First-principles data

rhombohedral BiLi2NaBr6 (R-3) | PBEsol | volume 28.8 Å³/atom